First-principles data

| formula | system | theory | remark | result |
|---|---|---|---|---|
| the reaction cyclo[CH2CHCHCHCHCH]* → C6H6* + H* on Mo(321) | - | rev-vdW-DF2 | not checked against measurements | reaction energy E_rxn, non-interacting separate adsorbates -0.72 eV |
| reaction tmm* → CH2C(CH)CH2* + H* on Ru(10-11) | tmm: trimethylenemethane | rev-vdW-DF2 | not checked against measurements | reaction energy E_rxn, non-interacting separate adsorbates -0.13 eV |
| otherwise H-passivated Si(001)-2×1 surface | reaction GaCl3(g) → GaCl2* + Cl* (dissociative adsorption) at neighbouring atoms of two dimers in one row (bare Si and bare Si), 2.36 nm² surface cell | r2SCAN+rVV10 | not checked against measurements | energy of reaction, from isolated reactants to product -2.97 eV |
| SiO2 glass | reaction Si-O + NH3 → Si-NH2 + H-O of one molecule with one Si-O bond, average of 3 typical bonds | rev-vdW-DF2 on r2SCAN+rVV10 geometries | the same calculation in r2SCAN+rVV10 missed its lab check on reaction energies; a learned potential made the glass | product-state energy with the free molecule plus empty glass as the zero of energy (negative = more stable) 0.94 eV |
| AlH* dissociation to Al* and H* on the W(110) surface | - | rev-vdW-DF2 | this method puts whole depositions too far uphill | reaction energy E_rxn, non-interacting separate adsorbates -0.34 eV |
| elementary step Ir(CH2CHCH2)2(CH2CHCH)* + * → Ir(CH2CHCH2)2* + CH2CHCH* on Ir(211) | - | RPBE//rev-vdW-DF2 | this method puts whole depositions too far uphill | reaction energy E_rxn, non-interacting separate adsorbates -1.04 eV |
| bare Si0.5Ge0.5(100), with buckled dimers (p(2×2)) | etch step Br2(g) → Br (on 1 Ge) + Br (on 1 Si) (Br2 breaking its Br-Br bond), 1.22 nm² surface cell | rev-vdW-DF2//r2SCAN+rVV10 | not checked against measurements; one random arrangement of the alloy | ΔE_rxn from isolated reactants to product -3.95 eV |
| reaction Al(N(CH3)2)(C2H5)2* → Al(N(CH3)2)(C2H5)* + C2H5* on Al-terminated Al3Ta(110) | - | rev-vdW-DF2 | this method puts whole depositions too far uphill | reaction energy E_rxn, non-interacting separate adsorbates 0.07 eV |
| a-HfO2 (6.7 OH/nm²) | reaction OH* + PhCOOH → C7H5O2* + H2O (PhCOOH = benzoic acid), 1.19 nm² supercell | optB88-vdW//r2SCAN+rVV10 | not checked against measurements; one patch of a glass that a learned potential made | energy change of reaction from isolated reactants to adsorbed products -1.61 eV; E(separated products) − E(separated reactants), with the surface annealed -0.72 eV |
| Rh–ring bond cleavage in adsorbed Rh(cyclo[CH2CHCHCHCHCH]) on Rh(211), giving Rh* and cyclo[CH2CHCHCHCHCH]* | - | optB88-vdW//rev-vdW-DF2 | this method puts whole depositions too far uphill | reaction energy E_rxn, non-interacting separate adsorbates 0.05 eV |
| amorphous Si3N4 (4.3 NH2/nm², 4.3 NH/nm²) after the reaction Mo(cht)(CO)3 → Mo(cht)(CO)2* + CO | reaction Mo(cht)(CO)2* + H2 → MoH(CO)2(cht·H)*, 1.16 nm² supercell | r2SCAN+rVV10 | not checked against measurements; its edge-sharing tetrahedra may be unusually reactive; one patch of a glass that a learned potential made; the slab has a lower form | energy change of reaction from isolated reactants to adsorbed products 0.37 eV |